Simulation summary

We ran DFT (r2SCAN) on LaScZn$_2$Ga$_2$ (#164) and found that its ε$_2$^inter(3 eV) is 13 and its ε$_2$^inter(5 eV) is 10.
We ran r2SCAN+rVV10 on Ba$_3$Ag$_2$P$_4$ (#12) and found that its ε$_2$^inter(3 eV) is 9.7 and its ε$_2$^inter(5 eV) is 6.6.
When Sr2PdCu4Sb3 (P-4m2) is calculated with DFT (r2SCAN), the ε$_2$^inter(0.5 eV) is 32, the ε$_2$^inter(0.75 eV) is 13, the ε$_2$^inter(1 eV) is 12, the ε$_2$^inter(1.25 eV) is 15, the ε$_2$^inter(1.5 eV) is 18 and the ε$_2$^inter(2 eV) is 17.
When Pd$_2$RhGe (#69) is calculated with DFT (r2SCAN), the ε$_2$^inter(0.5 eV) is 67, the ε$_2$^inter(0.75 eV) is 40, the ε$_2$^inter(1 eV) is 37, the ε$_2$^inter(1.25 eV) is 36, the ε$_2$^inter(1.5 eV) is 35 and the ε$_2$^inter(2 eV) is 27.
When MgMn2Ni9 (P4/mmm) is calculated with DFT (r2SCAN), the ε$_2$^inter(3 eV) is 15 and the ε$_2$^inter(5 eV) is 7.7.
When ordered Mg$_2$In$_{2.5}$Al$_{0.5}$ (#123) is calculated with DFT (r2SCAN), the ε$_2$^inter(0.5 eV) is 67, the ε$_2$^inter(0.75 eV) is 38, the ε$_2$^inter(1 eV) is 37, the ε$_2$^inter(1.25 eV) is 36, the ε$_2$^inter(1.5 eV) is 32 and the ε$_2$^inter(2 eV) is 25.
We ran DFT (r2SCAN) on BaMgInSn$_2$ (#119) and found that its ε$_2$^inter(3 eV) is 16 and its ε$_2$^inter(5 eV) is 4.5.
When Pt$_2$AuAl (#123) is calculated with DFT (r2SCAN), the ε$_2$^inter(3 eV) is 14 and the ε$_2$^inter(5 eV) is 7.4.
When Hf$_2$NbSi$_2$ (#127) is calculated with DFT (r2SCAN), the ε$_2$^inter(0.5 eV) is 43, the ε$_2$^inter(0.75 eV) is 36, the ε$_2$^inter(1 eV) is 31, the ε$_2$^inter(1.25 eV) is 27, the ε$_2$^inter(1.5 eV) is 24 and the ε$_2$^inter(2 eV) is 18.
We ran DFT (r2SCAN) on Sr$_2$Pt$_2$Sn$_3$ (#12) and found that its ε$_2$^inter(0.5 eV) is 65, its ε$_2$^inter(0.75 eV) is 43, its ε$_2$^inter(1 eV) is 32, its ε$_2$^inter(1.25 eV) is 29, its ε$_2$^inter(1.5 eV) is 23 and its ε$_2$^inter(2 eV) is 16.
When Sc$_2$Mg$_2$InGa (#187) is calculated with DFT (r2SCAN), the ε$_2$^inter(3 eV) is 15 and the ε$_2$^inter(5 eV) is 6.9.
When Y$_5$BTe$_4$ (#79) is calculated with r2SCAN+rVV10, the ε$_2$^inter(0.5 eV) is 8.0, the ε$_2$^inter(0.75 eV) is 3.0, the ε$_2$^inter(1 eV) is 2.4, the ε$_2$^inter(1.25 eV) is 2.6, the ε$_2$^inter(1.5 eV) is 6.3 and the ε$_2$^inter(2 eV) is 5.5.
We ran DFT (r2SCAN) on YPt4CuGa2 (R-3m) and found that its ε$_2$^inter(0.5 eV) is 66, its ε$_2$^inter(0.75 eV) is 36, its ε$_2$^inter(1 eV) is 42, its ε$_2$^inter(1.25 eV) is 35, its ε$_2$^inter(1.5 eV) is 24 and its ε$_2$^inter(2 eV) is 19.
When IrAu$_3$Zn$_4$ (#123) is calculated with DFT (r2SCAN), the ε$_2$^inter(0.5 eV) is 75, the ε$_2$^inter(0.75 eV) is 58, the ε$_2$^inter(1 eV) is 40, the ε$_2$^inter(1.25 eV) is 31, the ε$_2$^inter(1.5 eV) is 23 and the ε$_2$^inter(2 eV) is 13.
When LaAu$_3$Ga$_7$ (#167) is calculated with DFT (r2SCAN), the ε$_2$^inter(3 eV) is 18 and the ε$_2$^inter(5 eV) is 5.8.
We ran DFT (r2SCAN) on HfZrPd$_4$In$_2$ (#187) and found that its ε$_2$^inter(0.5 eV) is 34, its ε$_2$^inter(0.75 eV) is 36, its ε$_2$^inter(1 eV) is 20, its ε$_2$^inter(1.25 eV) is 14, its ε$_2$^inter(1.5 eV) is 8.1 and its ε$_2$^inter(2 eV) is 9.9.
When Ir$_2$Zn$_6$Ga (#12) is calculated with DFT (r2SCAN), the ε$_2$^inter(0.5 eV) is 48, the ε$_2$^inter(0.75 eV) is 44, the ε$_2$^inter(1 eV) is 30, the ε$_2$^inter(1.25 eV) is 18, the ε$_2$^inter(1.5 eV) is 13 and the ε$_2$^inter(2 eV) is 16.
We ran DFT (r2SCAN) on La$_2$Ag$_3$Al$_4$Sn (#115) and found that its ε$_2$^inter(3 eV) is 13 and its ε$_2$^inter(5 eV) is 7.1.
When Mg$_4$RhPt$_3$ (#139) is calculated with DFT (r2SCAN), the ε$_2$^inter(0.5 eV) is 56, the ε$_2$^inter(0.75 eV) is 47, the ε$_2$^inter(1 eV) is 43, the ε$_2$^inter(1.25 eV) is 32, the ε$_2$^inter(1.5 eV) is 26 and the ε$_2$^inter(2 eV) is 18.
When CaVNiP$_2$ (#119) is calculated with DFT (r2SCAN), the ε$_2$^inter(0.5 eV) is 14, the ε$_2$^inter(0.75 eV) is 17, the ε$_2$^inter(1 eV) is 18, the ε$_2$^inter(1.25 eV) is 16, the ε$_2$^inter(1.5 eV) is 17 and the ε$_2$^inter(2 eV) is 17.
When Hf$_6$SnBi (#200) is calculated with DFT (r2SCAN), the ε$_2$^inter(0.5 eV) is 64, the ε$_2$^inter(0.75 eV) is 48, the ε$_2$^inter(1 eV) is 27, the ε$_2$^inter(1.25 eV) is 28, the ε$_2$^inter(1.5 eV) is 23 and the ε$_2$^inter(2 eV) is 18.
We ran DFT (r2SCAN) on Cu3Zn2Ga (Cmmm) and found that its ε$_2$^inter(3 eV) is 14 and its ε$_2$^inter(5 eV) is 5.9.
We ran DFT (r2SCAN) on Y$_3$RhIr$_2$ (#123) and found that its ε$_2$^inter(3 eV) is 8.2 and its ε$_2$^inter(5 eV) is 13.
We ran DFT (r2SCAN) on CoPt$_5$Cu$_4$ (#123) and found that its ε$_2$^inter(3 eV) is 14 and its ε$_2$^inter(5 eV) is 5.0.
We ran DFT (r2SCAN) on YMgFe$_4$ (#216) and found that its ε$_2$^inter(0.5 eV) is 81, its ε$_2$^inter(0.75 eV) is 57, its ε$_2$^inter(1 eV) is 53, its ε$_2$^inter(1.25 eV) is 32, its ε$_2$^inter(1.5 eV) is 21 and its ε$_2$^inter(2 eV) is 17.
When ScFeP (#189) is calculated with DFT (r2SCAN), the ε$_2$^inter(0.5 eV) is 27, the ε$_2$^inter(0.75 eV) is 32, the ε$_2$^inter(1 eV) is 24, the ε$_2$^inter(1.25 eV) is 18, the ε$_2$^inter(1.5 eV) is 17 and the ε$_2$^inter(2 eV) is 18.
When BaPdGa (#198) is calculated with DFT (r2SCAN), the ε$_2$^inter(3 eV) is 9.5 and the ε$_2$^inter(5 eV) is 3.2.
We ran DFT (r2SCAN) on Zr$_3$NiIr$_2$Zn$_3$ (#189) and found that its ε$_2$^inter(3 eV) is 15 and its ε$_2$^inter(5 eV) is 8.4.
We ran DFT (r2SCAN) on Sc$_6$MgNi$_5$ (#65) and found that its ε$_2$^inter(3 eV) is 13 and its ε$_2$^inter(5 eV) is 7.6.
We ran DFT (r2SCAN) on WFe2 (Fd-3m) and found that its ε$_2$^inter(3 eV) is 23 and its ε$_2$^inter(5 eV) is 14.
When Li$_3$Al$_2$ (#166) is calculated with DFT (r2SCAN), the ε$_2$^inter(0.5 eV) is 2.6, the ε$_2$^inter(0.75 eV) is 0.89, the ε$_2$^inter(1 eV) is 0.78, the ε$_2$^inter(1.25 eV) is 1.9, the ε$_2$^inter(1.5 eV) is 6.2 and the ε$_2$^inter(2 eV) is 23.
When Y$_2$Au$_4$Ga$_3$Ge (#115) is calculated with DFT (r2SCAN), the ε$_2$^inter(0.5 eV) is 45, the ε$_2$^inter(0.75 eV) is 35, the ε$_2$^inter(1 eV) is 22, the ε$_2$^inter(1.25 eV) is 19, the ε$_2$^inter(1.5 eV) is 21 and the ε$_2$^inter(2 eV) is 15.